Relaxed structures from a DFT study of a neutral Pb atom on Si's site in clean Si(001)-2×1, strained by +1.5% in its plane

They can include metastable forms and reference structures, such as a clean host or a free molecule. Learned potentials proposed many of the starting structures, and made any amorphous part.

A slab (H32PbSi223), relaxed in r2SCAN+rVV10 with the first 64 atoms held:
256
Lattice="15.6054 0 0 0 15.6054 0 0 0 30" pbc="T T F"
H 1.144 1.951 6
H 2.758 1.951 6
H 5.045 1.951 6
H 6.659 1.951 6
H 8.946 1.951 6
H 10.56 1.951 6
H 12.848 1.951 6
H 14.462 1.951 6
H 1.144 5.852 6
H 2.758 5.852 6
H 5.045 5.852 6
H 6.659 5.852 6
H 8.946 5.852 6
H 10.56 5.852 6
H 12.848 5.852 6
H 14.462 5.852 6
H 1.144 9.753 6
H 2.758 9.753 6
H 5.045 9.753 6
H 6.659 9.753 6
H 8.946 9.753 6
H 10.56 9.753 6
H 12.848 9.753 6
H 14.462 9.753 6
H 1.144 13.655 6
H 2.758 13.655 6
H 5.045 13.655 6
H 6.659 13.655 6
H 8.946 13.655 6
H 10.56 13.655 6
H 12.848 13.655 6
H 14.462 13.655 6
Si 0 1.951 6.955
Si 3.901 1.951 6.955
Si 7.803 1.951 6.955
Si 11.704 1.951 6.955
Si 0 5.852 6.955
Si 3.901 5.852 6.955
Si 7.803 5.852 6.955
Si 11.704 5.852 6.955
Si 0 9.753 6.955
Si 3.901 9.753 6.955
Si 7.803 9.753 6.955
Si 11.704 9.753 6.955
Si 0 13.655 6.955
Si 3.901 13.655 6.955
Si 7.803 13.655 6.955
Si 11.704 13.655 6.955
Si 0 0 8.3
Si 3.901 0 8.3
Si 7.803 0 8.3
Si 11.704 0 8.3
Si 0 3.901 8.3
Si 3.901 3.901 8.3
Si 7.803 3.901 8.3
Si 11.704 3.901 8.3
Si 0 7.803 8.3
Si 3.901 7.803 8.3
Si 7.803 7.803 8.3
Si 11.704 7.803 8.3
Si 0 11.704 8.3
Si 3.901 11.704 8.3
Si 7.803 11.704 8.3
Si 11.704 11.704 8.3
Si 1.951 0 9.639
Si 5.852 0 9.646
Si 9.753 0 9.638
Si 13.654 0 9.646
Si 1.951 3.902 9.639
Si 5.852 3.901 9.646
Si 9.753 3.901 9.638
Si 13.654 3.901 9.646
Si 1.951 7.803 9.639
Si 5.852 7.802 9.646
Si 9.754 7.803 9.639
Si 13.655 7.803 9.646
Si 1.951 11.704 9.639
Si 5.852 11.704 9.646
Si 9.753 11.704 9.639
Si 13.654 11.704 9.646
Si 1.952 1.951 10.979
Si 5.853 1.951 10.992
Si 9.753 1.951 10.978
Si 13.654 1.951 10.993
Si 1.951 5.852 10.979
Si 5.853 5.852 10.993
Si 9.753 5.852 10.978
Si 13.654 5.852 10.993
Si 1.951 9.753 10.979
Si 5.853 9.753 10.992
Si 9.753 9.753 10.979
Si 13.654 9.753 10.993
Si 1.952 13.655 10.98
Si 5.853 13.655 10.993
Si 9.752 13.655 10.978
Si 13.652 13.655 10.992
Si 0.009 1.95 12.327
Si 3.895 1.952 12.329
Si 7.811 1.951 12.329
Si 11.695 1.952 12.329
Si 0.008 5.852 12.329
Si 3.894 5.852 12.329
Si 7.811 5.852 12.33
Si 11.694 5.852 12.329
Si 0.008 9.752 12.329
Si 3.895 9.753 12.329
Si 7.811 9.752 12.33
Si 11.695 9.754 12.329
Si 0.006 13.655 12.326
Si 3.895 13.654 12.331
Si 7.811 13.655 12.33
Si 11.693 13.655 12.329
Si 0.007 0 13.67
Si 3.889 0.002 13.672
Si 7.812 0 13.674
Si 11.685 0.001 13.672
Si 0.015 3.9 13.671
Si 3.895 3.901 13.674
Si 7.819 3.901 13.673
Si 11.693 3.902 13.674
Si 0.007 7.802 13.673
Si 3.887 7.803 13.672
Si 7.811 7.802 13.675
Si 11.686 7.803 13.672
Si 0.015 11.705 13.669
Si 3.897 11.703 13.675
Si 7.819 11.703 13.673
Si 11.693 11.705 13.673
Si 5.85 0.002 14.994
Si 9.748 0.003 15.046
Si 13.647 0.004 14.986
Si 1.955 3.899 15.041
Si 5.859 3.901 14.992
Si 9.756 3.902 15.047
Si 13.659 3.902 14.988
Si 1.947 7.801 15.041
Si 5.847 7.802 14.992
Si 9.748 7.802 15.046
Si 13.647 7.803 14.988
Si 1.955 11.704 15.039
Si 5.861 11.702 14.994
Si 9.756 11.704 15.046
Si 13.659 11.706 14.986
Si 1.947 15.601 15.036
Si 5.857 1.953 16.329
Si 13.647 1.953 16.322
Si 5.853 5.852 16.325
Si 13.651 5.853 16.321
Si 5.856 9.75 16.327
Si 13.65 9.756 16.318
Si 5.857 13.655 16.324
Si 13.659 13.659 16.315
Si 1.946 1.944 16.39
Si 9.75 1.953 16.405
Si 1.951 5.849 16.396
Si 9.752 5.852 16.404
Si 1.947 9.753 16.392
Si 9.752 9.752 16.403
Si 1.961 13.653 16.395
Si 9.753 13.656 16.399
Si 3.936 1.936 17.694
Si 15.561 1.946 17.695
Si 7.764 1.959 17.721
Si 11.739 1.96 17.712
Si 3.941 5.843 17.703
Si 7.761 5.854 17.712
Si 11.744 5.854 17.708
Si 15.563 5.852 17.698
Si 7.765 9.747 17.717
Si 3.936 9.754 17.695
Si 11.744 9.756 17.706
Si 15.56 9.753 17.695
Si 3.95 13.648 17.708
Si 7.765 13.658 17.71
Si 11.75 13.661 17.695
Si 15.574 13.656 17.692
Si 11.791 0.003 19.042
Si 3.918 3.881 19.035
Si 15.512 3.897 19.033
Si 3.972 7.804 19.031
Si 15.561 7.804 19.041
Si 7.725 11.704 19.049
Si 11.747 11.716 19.039
Si 15.532 11.707 19.031
Si 3.996 15.599 19.05
Si 15.583 15.601 19.04
Si 7.776 0.003 19.06
Si 7.721 3.914 19.067
Si 11.722 3.912 19.064
Si 7.775 7.795 19.069
Si 11.783 7.803 19.05
Si 3.943 11.695 19.053
Si 9.796 0.025 20.271
Si 1.901 3.887 20.254
Si 9.714 3.961 20.307
Si 1.97 7.803 20.252
Si 9.795 7.813 20.291
Si 1.921 11.698 20.261
Si 9.734 11.732 20.255
Si 1.992 15.6 20.261
Si 5.797 3.87 20.501
Si 13.624 3.903 20.509
Si 5.861 7.812 20.5
Si 13.68 7.798 20.515
Si 5.832 11.689 20.521
Si 13.64 11.711 20.492
Si 5.891 15.602 20.526
Si 13.696 15.598 20.498
Si 1.879 5.847 21.549
Si 1.954 1.943 21.58
Si 9.768 1.984 21.578
Si 1.956 9.747 21.576
Si 9.779 9.788 21.564
Si 1.959 13.649 21.574
Si 9.766 13.676 21.587
Si 9.775 5.903 21.659
Si 5.653 5.844 21.821
Si 5.868 1.942 21.933
Si 13.671 1.943 21.879
Si 13.64 5.844 21.917
Si 5.869 9.737 21.923
Si 13.673 9.767 21.878
Si 5.861 13.64 21.911
Si 13.669 13.652 21.894
Si 3.782 1.839 23.128
Si 11.614 1.854 23.094
Si 0.121 2.041 23.115
Si 7.97 1.951 23.13
Si 0.093 5.745 23.116
Si 3.667 5.955 23.087
Si 3.783 9.637 23.121
Si 11.62 9.674 23.096
Si 7.974 9.838 23.099
Si 0.123 9.856 23.109
Si 0.131 13.547 23.111
Si 7.927 13.485 23.134
Si 3.785 13.746 23.117
Si 11.605 13.76 23.117
Si 11.603 5.96 23.172
Pb 7.697 5.62 23.506
Si 2.866 3.881 23.837
Si 0.983 7.799 23.841
Si 2.905 11.693 23.843
Si 10.724 11.71 23.841
Si 8.842 15.504 23.806
Si 1.005 15.598 23.847
Si 10.756 3.872 23.901
Si 8.915 7.869 23.968
Si 11.06 0.005 24.528
Si 0.648 3.892 24.525
Si 3.205 7.793 24.535
Si 0.68 11.7 24.525
Si 8.498 11.663 24.547
Si 3.23 15.593 24.534
Si 11.165 7.857 24.577
Si 8.629 3.513 24.845

A slab (H32PbSi223), relaxed in r2SCAN+rVV10 with the first 64 atoms held:
256
Lattice="15.6054 0 0 0 15.6054 0 0 0 30" pbc="T T F"
H 1.144 1.951 6
H 2.758 1.951 6
H 5.045 1.951 6
H 6.659 1.951 6
H 8.946 1.951 6
H 10.56 1.951 6
H 12.848 1.951 6
H 14.462 1.951 6
H 1.144 5.852 6
H 2.758 5.852 6
H 5.045 5.852 6
H 6.659 5.852 6
H 8.946 5.852 6
H 10.56 5.852 6
H 12.848 5.852 6
H 14.462 5.852 6
H 1.144 9.753 6
H 2.758 9.753 6
H 5.045 9.753 6
H 6.659 9.753 6
H 8.946 9.753 6
H 10.56 9.753 6
H 12.848 9.753 6
H 14.462 9.753 6
H 1.144 13.655 6
H 2.758 13.655 6
H 5.045 13.655 6
H 6.659 13.655 6
H 8.946 13.655 6
H 10.56 13.655 6
H 12.848 13.655 6
H 14.462 13.655 6
Si 0 1.951 6.955
Si 3.901 1.951 6.955
Si 7.803 1.951 6.955
Si 11.704 1.951 6.955
Si 0 5.852 6.955
Si 3.901 5.852 6.955
Si 7.803 5.852 6.955
Si 11.704 5.852 6.955
Si 0 9.753 6.955
Si 3.901 9.753 6.955
Si 7.803 9.753 6.955
Si 11.704 9.753 6.955
Si 0 13.655 6.955
Si 3.901 13.655 6.955
Si 7.803 13.655 6.955
Si 11.704 13.655 6.955
Si 0 0 8.3
Si 3.901 0 8.3
Si 7.803 0 8.3
Si 11.704 0 8.3
Si 0 3.901 8.3
Si 3.901 3.901 8.3
Si 7.803 3.901 8.3
Si 11.704 3.901 8.3
Si 0 7.803 8.3
Si 3.901 7.803 8.3
Si 7.803 7.803 8.3
Si 11.704 7.803 8.3
Si 0 11.704 8.3
Si 3.901 11.704 8.3
Si 7.803 11.704 8.3
Si 11.704 11.704 8.3
Si 1.951 0 9.64
Si 5.852 0 9.646
Si 9.753 0 9.638
Si 13.654 0 9.646
Si 1.951 3.902 9.639
Si 5.852 3.902 9.646
Si 9.753 3.901 9.638
Si 13.654 3.901 9.647
Si 1.951 7.802 9.639
Si 5.852 7.802 9.646
Si 9.754 7.802 9.638
Si 13.655 7.802 9.646
Si 1.951 11.704 9.64
Si 5.852 11.704 9.646
Si 9.753 11.704 9.639
Si 13.654 11.704 9.646
Si 1.951 1.951 10.979
Si 5.853 1.951 10.992
Si 9.753 1.951 10.978
Si 13.654 1.951 10.993
Si 1.951 5.852 10.98
Si 5.853 5.852 10.992
Si 9.753 5.852 10.978
Si 13.654 5.852 10.993
Si 1.951 9.753 10.979
Si 5.853 9.753 10.992
Si 9.753 9.753 10.978
Si 13.654 9.753 10.993
Si 1.951 13.655 10.981
Si 5.853 13.655 10.992
Si 9.752 13.655 10.978
Si 13.652 13.655 10.992
Si 0.009 1.951 12.329
Si 3.895 1.952 12.329
Si 7.812 1.951 12.329
Si 11.695 1.952 12.33
Si 0.008 5.852 12.329
Si 3.895 5.852 12.329
Si 7.811 5.852 12.329
Si 11.694 5.852 12.33
Si 0.008 9.752 12.328
Si 3.895 9.752 12.328
Si 7.811 9.752 12.329
Si 11.694 9.753 12.329
Si 0.005 13.655 12.328
Si 3.895 13.655 12.33
Si 7.811 13.655 12.33
Si 11.693 13.655 12.329
Si 0.008 -0.001 13.672
Si 3.891 0.003 13.673
Si 7.813 0 13.674
Si 11.686 0.001 13.672
Si 0.015 3.902 13.673
Si 3.896 3.902 13.674
Si 7.82 3.901 13.673
Si 11.694 3.902 13.675
Si 0.008 7.803 13.674
Si 3.889 7.802 13.673
Si 7.812 7.802 13.674
Si 11.686 7.803 13.673
Si 0.011 11.703 13.67
Si 3.894 11.703 13.672
Si 7.819 11.703 13.671
Si 11.691 11.704 13.672
Si 5.852 0.003 14.995
Si 9.748 0.002 15.046
Si 13.647 0.003 14.987
Si 1.956 3.902 15.041
Si 5.861 3.902 14.992
Si 9.756 3.903 15.047
Si 13.658 3.903 14.991
Si 1.949 7.803 15.04
Si 5.85 7.801 14.994
Si 9.748 7.802 15.047
Si 13.647 7.802 14.989
Si 1.953 11.705 15.036
Si 5.859 11.701 14.989
Si 9.755 11.702 15.045
Si 13.654 11.701 14.989
Si 1.95 15.603 15.037
Si 5.861 1.955 16.329
Si 13.649 1.952 16.322
Si 5.859 5.85 16.328
Si 13.651 5.854 16.324
Si 5.854 9.752 16.325
Si 13.642 9.751 16.324
Si 5.856 13.652 16.32
Si 13.658 13.655 16.314
Si 1.949 1.947 16.389
Si 9.755 1.953 16.404
Si 1.952 5.853 16.396
Si 9.755 5.852 16.405
Si 1.944 9.757 16.39
Si 9.749 9.752 16.403
Si 1.959 13.653 16.393
Si 9.753 13.654 16.397
Si 3.939 1.942 17.693
Si 15.564 1.948 17.694
Si 7.771 1.958 17.721
Si 11.742 1.961 17.713
Si 3.944 5.85 17.703
Si 7.767 5.853 17.717
Si 11.744 5.854 17.712
Si 15.566 5.854 17.699
Si 7.761 9.749 17.714
Si 11.733 9.744 17.717
Si 3.934 9.764 17.692
Si 15.558 9.753 17.694
Si 3.95 13.647 17.705
Si 7.762 13.652 17.705
Si 11.748 13.656 17.694
Si 15.573 13.658 17.691
Si 11.792 -0.002 19.038
Si 15.58 -0.002 19.038
Si 3.923 3.889 19.036
Si 15.516 3.898 19.032
Si 3.964 7.816 19.026
Si 15.553 7.806 19.04
Si 11.745 11.709 19.04
Si 15.536 11.707 19.027
Si 3.99 15.601 19.041
Si 7.774 15.601 19.05
Si 7.744 3.91 19.075
Si 11.734 3.913 19.065
Si 7.769 7.801 19.067
Si 11.759 7.793 19.072
Si 3.947 11.701 19.059
Si 7.727 11.703 19.052
Si 1.964 7.807 20.248
Si 1.906 3.889 20.254
Si 9.738 3.936 20.328
Si 9.764 7.783 20.326
Si 1.923 11.701 20.262
Si 9.733 11.712 20.26
Si 1.991 15.601 20.258
Si 9.792 15.596 20.26
Si 13.694 0 20.497
Si 5.813 3.883 20.494
Si 13.634 3.905 20.511
Si 5.854 7.832 20.49
Si 13.672 7.796 20.518
Si 5.839 11.698 20.531
Si 13.644 11.711 20.486
Si 5.886 15.597 20.51
Si 1.875 5.85 21.545
Si 1.958 1.943 21.577
Si 9.849 1.939 21.568
Si 1.959 9.749 21.574
Si 9.783 9.775 21.58
Si 1.962 13.652 21.574
Si 9.775 13.654 21.585
Si 9.789 5.862 21.707
Si 5.644 5.862 21.799
Si 5.849 1.944 21.901
Si 13.666 1.945 21.885
Si 13.628 5.849 21.92
Si 5.876 9.746 21.937
Si 13.678 9.77 21.872
Si 5.867 13.656 21.921
Si 13.676 13.651 21.88
Si 3.78 1.84 23.131
Si 7.96 1.879 23.07
Si 11.624 1.929 23.124
Si 0.121 2.046 23.105
Si 0.087 5.748 23.108
Si 3.665 5.964 23.076
Si 3.782 9.644 23.123
Si 11.637 9.678 23.108
Si 0.127 9.857 23.105
Si 7.978 9.916 23.136
Si 7.947 13.536 23.137
Si 0.13 13.551 23.107
Si 3.785 13.753 23.122
Si 11.622 13.752 23.107
Si 11.599 5.86 23.2
Pb 7.606 5.855 23.591
Si 0.995 -0.001 23.845
Si 2.87 3.889 23.831
Si 0.981 7.798 23.839
Si 2.9 11.699 23.843
Si 10.738 11.716 23.847
Si 8.945 15.52 23.815
Si 9.103 3.738 23.899
Si 9.04 8 23.934
Si 11.149 0.017 24.504
Si 0.652 3.897 24.515
Si 11.295 3.854 24.51
Si 3.206 7.796 24.533
Si 0.674 11.702 24.521
Si 3.22 15.596 24.538
Si 11.248 7.828 24.561
Si 8.512 11.731 24.572

A slab (H32PbSi223), relaxed in r2SCAN+rVV10 with the first 64 atoms held:
256
Lattice="15.6054 0 0 0 15.6054 0 0 0 30" pbc="T T F"
H 1.144 1.951 6
H 2.758 1.951 6
H 5.045 1.951 6
H 6.659 1.951 6
H 8.946 1.951 6
H 10.56 1.951 6
H 12.848 1.951 6
H 14.462 1.951 6
H 1.144 5.852 6
H 2.758 5.852 6
H 5.045 5.852 6
H 6.659 5.852 6
H 8.946 5.852 6
H 10.56 5.852 6
H 12.848 5.852 6
H 14.462 5.852 6
H 1.144 9.753 6
H 2.758 9.753 6
H 5.045 9.753 6
H 6.659 9.753 6
H 8.946 9.753 6
H 10.56 9.753 6
H 12.848 9.753 6
H 14.462 9.753 6
H 1.144 13.655 6
H 2.758 13.655 6
H 5.045 13.655 6
H 6.659 13.655 6
H 8.946 13.655 6
H 10.56 13.655 6
H 12.848 13.655 6
H 14.462 13.655 6
Si 0 1.951 6.955
Si 3.901 1.951 6.955
Si 7.803 1.951 6.955
Si 11.704 1.951 6.955
Si 0 5.852 6.955
Si 3.901 5.852 6.955
Si 7.803 5.852 6.955
Si 11.704 5.852 6.955
Si 0 9.753 6.955
Si 3.901 9.753 6.955
Si 7.803 9.753 6.955
Si 11.704 9.753 6.955
Si 0 13.655 6.955
Si 3.901 13.655 6.955
Si 7.803 13.655 6.955
Si 11.704 13.655 6.955
Si 0 0 8.3
Si 3.901 0 8.3
Si 7.803 0 8.3
Si 11.704 0 8.3
Si 0 3.901 8.3
Si 3.901 3.901 8.3
Si 7.803 3.901 8.3
Si 11.704 3.901 8.3
Si 0 7.803 8.3
Si 3.901 7.803 8.3
Si 7.803 7.803 8.3
Si 11.704 7.803 8.3
Si 0 11.704 8.3
Si 3.901 11.704 8.3
Si 7.803 11.704 8.3
Si 11.704 11.704 8.3
Si 1.951 0 9.639
Si 5.852 0 9.646
Si 9.754 0 9.639
Si 13.655 0.002 9.645
Si 1.95 3.901 9.639
Si 5.852 3.902 9.646
Si 9.753 3.901 9.639
Si 13.655 3.902 9.646
Si 1.951 7.803 9.639
Si 5.852 7.802 9.646
Si 9.754 7.803 9.639
Si 13.655 7.802 9.646
Si 1.95 11.704 9.639
Si 5.852 11.704 9.646
Si 9.753 11.704 9.639
Si 13.655 11.702 9.645
Si 1.951 1.951 10.979
Si 5.852 1.951 10.992
Si 9.753 1.951 10.979
Si 13.655 1.952 10.993
Si 1.951 5.852 10.98
Si 5.852 5.852 10.993
Si 9.753 5.852 10.98
Si 13.655 5.852 10.993
Si 1.951 9.753 10.98
Si 5.852 9.753 10.992
Si 9.753 9.753 10.979
Si 13.655 9.752 10.993
Si 1.95 13.655 10.979
Si 5.852 13.655 10.991
Si 9.754 13.655 10.979
Si 13.655 13.655 10.987
Si 0.009 1.951 12.33
Si 3.894 1.952 12.329
Si 7.81 1.95 12.329
Si 11.696 1.952 12.33
Si 0.008 5.852 12.33
Si 3.893 5.852 12.33
Si 7.811 5.852 12.33
Si 11.696 5.852 12.33
Si 0.008 9.752 12.33
Si 3.894 9.754 12.329
Si 7.81 9.752 12.329
Si 11.695 9.753 12.33
Si 0.004 13.654 12.325
Si 3.894 13.655 12.328
Si 7.81 13.655 12.328
Si 11.7 13.655 12.325
Si 3.887 0 13.671
Si 7.81 -0.001 13.672
Si 0.016 3.902 13.674
Si 3.894 3.902 13.675
Si 7.818 3.901 13.673
Si 11.695 3.903 13.676
Si 0.009 7.801 13.676
Si 3.886 7.803 13.673
Si 7.81 7.802 13.675
Si 11.688 7.802 13.674
Si 0.013 11.706 13.669
Si 3.894 11.705 13.672
Si 7.817 11.704 13.671
Si 11.699 11.707 13.67
Si 0.005 15.602 13.67
Si 11.691 15.604 13.669
Si 5.847 0 14.993
Si 13.649 0.002 14.992
Si 1.956 3.901 15.045
Si 5.858 3.901 14.993
Si 9.756 3.902 15.045
Si 13.66 3.902 14.992
Si 1.948 7.802 15.045
Si 5.846 7.803 14.993
Si 9.748 7.803 15.045
Si 13.649 7.802 14.992
Si 1.952 11.708 15.036
Si 5.857 11.704 14.993
Si 9.76 11.71 15.035
Si 13.66 11.702 14.992
Si 1.944 15.6 15.035
Si 9.752 15.601 15.036
Si 5.852 1.95 16.326
Si 13.654 1.954 16.328
Si 5.852 5.852 16.326
Si 13.655 5.852 16.326
Si 5.852 9.754 16.326
Si 13.655 9.75 16.328
Si 5.852 13.655 16.327
Si 13.655 13.655 16.32
Si 1.943 1.941 16.387
Si 9.759 1.943 16.389
Si 1.955 5.852 16.404
Si 9.749 5.852 16.404
Si 1.945 9.761 16.389
Si 9.761 9.763 16.387
Si 1.956 13.654 16.397
Si 9.748 13.655 16.397
Si 3.927 1.937 17.692
Si 7.775 1.941 17.695
Si 11.741 1.954 17.707
Si 15.568 1.953 17.707
Si 3.947 5.849 17.714
Si 7.757 5.855 17.714
Si 11.742 5.85 17.706
Si 15.568 5.854 17.706
Si 3.929 9.763 17.695
Si 7.777 9.767 17.692
Si 11.742 9.752 17.707
Si 15.569 9.75 17.707
Si 3.944 13.652 17.713
Si 7.76 13.657 17.713
Si 11.739 13.655 17.696
Si 15.57 13.655 17.696
Si 3.915 3.878 19.037
Si 7.735 3.885 19.035
Si 3.969 7.819 19.035
Si 7.789 7.826 19.037
Si 11.733 11.708 19.043
Si 15.529 11.707 19.04
Si 11.781 15.603 19.04
Si 15.576 15.601 19.042
Si 3.986 -0.001 19.056
Si 7.766 0.003 19.061
Si 11.729 3.905 19.058
Si 15.528 3.906 19.051
Si 11.782 7.798 19.051
Si 15.581 7.799 19.057
Si 3.938 11.701 19.061
Si 7.718 11.705 19.056
Si 9.785 0.006 20.271
Si 1.916 3.904 20.289
Si 9.717 3.915 20.291
Si 1.987 7.788 20.29
Si 9.788 7.8 20.288
Si 1.919 11.698 20.272
Si 9.722 11.709 20.269
Si 1.982 15.6 20.269
Si 5.82 3.758 20.441
Si 5.884 7.946 20.441
Si 13.625 3.902 20.509
Si 13.684 7.802 20.509
Si 5.824 11.718 20.537
Si 13.626 11.714 20.493
Si 5.88 15.591 20.537
Si 13.683 15.595 20.493
Si 1.936 1.943 21.583
Si 9.756 1.956 21.588
Si 1.913 5.845 21.631
Si 9.791 5.859 21.632
Si 1.948 9.747 21.588
Si 9.768 9.761 21.583
Si 1.949 13.65 21.585
Si 9.754 13.66 21.585
Si 5.85 1.92 21.937
Si 13.652 1.935 21.874
Si 13.655 5.852 21.907
Si 5.853 9.784 21.937
Si 13.657 9.769 21.874
Si 5.852 13.655 21.923
Si 13.655 13.655 21.896
Pb 5.852 5.852 22.049
Si 11.602 1.846 23.097
Si 3.745 1.882 23.132
Si 0.093 2.029 23.104
Si 7.946 2.049 23.146
Si 0.076 5.736 23.147
Si 11.628 5.968 23.147
Si 3.757 9.654 23.147
Si 11.611 9.675 23.104
Si 7.959 9.821 23.132
Si 0.102 9.858 23.097
Si 0.115 13.541 23.115
Si 7.928 13.538 23.131
Si 3.775 13.772 23.131
Si 11.589 13.768 23.116
Si 8.137 5.709 23.34
Si 3.567 5.995 23.34
Si 2.884 11.719 23.843
Si 10.718 11.716 23.844
Si 0.986 15.594 23.845
Si 8.819 15.59 23.845
Si 2.779 3.891 23.948
Si 10.78 3.893 23.888
Si 0.924 7.811 23.889
Si 8.924 7.813 23.948
Si 3.205 0.017 24.534
Si 11.044 0.01 24.526
Si 0.661 11.694 24.526
Si 8.499 11.687 24.533
Si 0.545 3.859 24.559
Si 11.159 7.845 24.559
Si 8.594 3.808 24.67
Si 3.11 7.895 24.67
